When an O atom (bonded to 1 In, 1 Ga and 1 Zn; 2.99 Å from the defect) at interstitial H (charge +1; as a hydroxyl; nearest metals Zn at 2.5 Å, Zn at 2.5 Å, Ga at 2.5 Å, In at 2.7 Å and In at 3.2 Å) in In-Ga-Zn oxide (amorphous, 2:1:2 metal atomic ratio) is calculated with r2SCAN (remark: not checked against measurements; a learned potential made the glass; without the cell's charged background, about 0.2 eV higher per unit of positive charge; with the core hole its sign may differ), the ΔE_B(O 1s, initial state) with respect to the pristine-film O average is -0.02 eV and the ΔE_B(O 1s, initial state) with respect to the same site in the defect-free cell is 0.24 eV.

We ran r2SCAN on the F-decorated V_O near the interface of SiO₂ on Si₀.₅Ge₀.₅(001) strained to match Si (in the Si₀.₅Ge₀.₅, 0.3 Å away from interface 1) (remark: one site in one model; not checked against measurements) and found that its E_b (>0 bound) vs. interstitial F at 8.4 Å in Si₀.₅Ge₀.₅, E_F = E_VBM(Si₀.₅Ge₀.₅) is 1.80 eV, its F trapping energy relative to the F interstitial 8.4 Å into Si₀.₅Ge₀.₅ (positive = bound), E_F at the gap center of Si₀.₅Ge₀.₅ is 1.71 eV and its binding energy of F (positive for bound) referenced to the F interstitial 8.4 Å deep in Si₀.₅Ge₀.₅, E_F at the conduction-band minimum of Si₀.₅Ge₀.₅ is 1.71 eV.

We ran PBEsol ΔSCF on r2SCAN+rVV10 geometries on an Al atom (bonded to C and 2 Cl, and to Ru of the surface) of intact adsorbed AlMeCl2 on Ru(0001) fully covered with fcc-site H (adsorbate coverage of 0.99 per nm²) (remark: not checked against measurements) and found that its core-level Al 2p3/2 binding-energy shift (relative to Al bonded to C and 2 Cl in gaseous AlMeCl2, after adding the adsorbate-free surface's work function) is -3.25 eV.

When the reaction WF6* → WF5* + F* on Si-terminated tetragonal WSi2(112) precovered with 14.5 Si per nm² (1.24 nm² cell) is calculated with rev-vdW-DF2 (remark: this method missed its lab check on clean surfaces' barriers; an adsorbed state may be short-lived; the search may have missed a lower arrangement of the layer; the saddle is mainly another motion than the bond's breaking), the activation energy (E_a) relative to the adsorbed reactant state is 0.14 eV.

We ran RPBE on substitutional C on the S site next to a vacant W site in tungstenite (tungsten disulphide) (P6₃/mmc) (2H polytype, at the measured lattice, charge 0, C1 symmetry, local vibrational mode: the 2nd highest of 6, mainly a stretch of S-C) and found that its harmonic wavenumber ν̃ is 739 cm^-1.

We ran harmonic transition-state theory on RPBE//rev-vdW-DF2 on the reaction W(C₂H₅)Cl₅* + H* → WCl₅* + C₂H₆* on the W(110) surface (remark: only an estimate, as no saddle converged) and found that its log10(k_f/s⁻¹) at 200 °C, per site at unit coverages is 6.0, its log10(k_f/s⁻¹) at 300 °C, per site at unit coverages is 7.0, its log10(k_f/s⁻¹) at 400 °C, per site at unit coverages is 7.7 and its log10 of the reverse reaction rate per site in s⁻¹ at unit coverages and 300 °C is -15.3.

When the reaction AlCH3(g) → AlCH3* (adsorption of a growth species) on hydrogen-covered InN(0001̄) (θ_H = 0.75 ML, cell area 1.30 nm²) is calculated with rev-vdW-DF2//r2SCAN+rVV10 (remark: not checked against measurements; a bond of the slab itself opens), the ΔE_ads (negative when energetically favorable) is -2.52 eV.

We ran RPBE on rescaled rev-vdW-DF2 geometries on the Ag_Ti defect 0.2 Å beneath the Si/Ti-terminated (0001) surface of Ti₅Si₃ (remark: the same calculation in rev-vdW-DF2 missed its lab check on pure metals; reference state: not fully relaxed) and found that its E_segr from a like site at 5.1 Å depth to this site (negative if exothermic) is -1.28 eV.

We ran ωB97M-V/SMD//B3LYP-D4 on H₃O⁺-assisted cleavage of the Si–O bond by HF in water for the Si(OH)₃-OSi(OSiH₃)₃ cluster model of SiO₂ (explicit solvation by 3 extra waters, 1 molar etchant in preassociated form, associative channel) (remark: this method missed its lab check; the change with temperature is unreliable) and found that its Gibbs free energy of activation ΔG‡ at 80 °C for the greatest climb from the reactants or any previously reached minimum is 75.0 kJ mol⁻¹ and its log10 of the reaction rate per bond in 1/s from the Eyring equation at 80 °C with the preassociated etchant complex at 1 M is 1.8.

When the reaction O-H* + ZrBr4 → O-ZrBr3* + HBr (first ligand exchange) on α-cristobalite SiO₂(101) with a single-silanol density of 4.9 nm⁻² (periodic cell with a 1.63 nm² cross section) is calculated with r2SCAN+rVV10, the ΔZPE (adsorbed reactants → transition state) is -0.07 eV, the vibrational zero-point contribution to the saddle-point energy relative to the reactants at infinite separation is -0.05 eV, the ZPE correction to the pre-reaction adsorption energy is 0.03 eV and the change in zero-point energy from isolated reactants to isolated products is -0.13 eV.

We ran LAK on r2SCAN geometries on a Zn atom (bonded to 4 O and 1 H; to 5 O without the defect; 2.11 Å from the defect) at an O vacancy with one H 2.5 Å away (charge -1; as H on metal; the missing O was bonded to 2 In, 1 Ga and 1 Zn; the metals nearest to the vacant site are In at 1.8 Å, In at 1.9 Å, Ga at 2.3 Å, Zn at 2.5 Å and Zn at 3.7 Å) in In-Ga-Zn oxide (amorphous, 1:3:2 metal atomic ratio) (remark: such values missed their lab check; a learned potential made the glass; metals trap two of the electrons, and in HSE06 such forms are almost never as stable as charge +1) and found that its C_Q (e²qQ/h) of ⁶⁷Zn is 11.9 MHz.

We ran r2SCAN+rVV10 on the band of the Mo-N stretch of NH bonded to two Hf and Mo (mixed with the skeletal bend at Hf bonded to N and five O; one mode per cell) at the reacting site after the step N-H* + MoO2Cl2 → N-MoO2Cl* + HCl on m-HfO₂(001), aminated, with bridging NH₂ and bridging OH densities of 3.8 and 3.8 per nm² respectively (lateral cell size 1.1 nm²) (remark: the product may have lower forms) and found that its average length of the stretching bonds is 2.063 angstrom, its bond-parallel Cartesian force constant k_∥ between the two bonded atoms is 7.6 eV/Å² and its relative contribution of the named vibration to the band is 33 %.

When Pt/Mo(110) (single adatom, 3% biaxial tensile strain) is calculated with r2SCAN+rVV10 (remark: not checked against measurements), the adatom migration barrier for hopping in the most favourable direction is 0.553 eV.

When decomposition of adsorbed CHCHO to adsorbed HCO and adsorbed CH on the Ir(100) surface is calculated with optB88-vdW//rev-vdW-DF2 (remark: the same calculation in rev-vdW-DF2 missed its lab check), the activation energy (E_a) relative to the adsorbed reactant state is 1.01 eV.

When Cl substituted for Si at the (101) twin boundary in TiSi₂ (C54 structure) (solute coverage 1.24 nm⁻², axes a < b < c) is calculated with RPBE (remark: not checked against measurements; the solute's site lies off the boundary plane), the E_seg at the most stable site vs. the same site type in bulk TiSi₂ (negative if bound) is 0.01 eV.

We ran PBE0-D3(BJ)/SMD//B3LYP-D4 on the Si–H oxidation reaction between SiH₂(OH)-H and H₂O₂ in water (1 M etchant, +3 explicit H2O, multi-step oxidation) (remark: this method missed its lab check; in ωB97M-V/SMD it lies below a neighboring minimum, so is no barrier from that side) and found that its Gibbs activation energy ΔG‡ of TS1 measured from the separate reactants (2 H transfers with formation of the Si-O bond, 25 °C) is 67.3 kJ mol⁻¹.